Calculations on HgAl₂GeAs₄ in I4̄2m, no. 121 with r²SCAN+rVV10 yield a magnetic moment per atom of 0.00 μ_B/atom.